{"compound": "SnGe2Sb2Te6", "space_group": "No. 160", "method": "rev-vdW-DF2", "mean atomic volume [Å3/atom]": 31}
{"compound": "Ti2Sn2SSe7", "space_group": "No. 156", "method": "rev-vdW-DF2", "mean atomic volume [Å3/atom]": 24}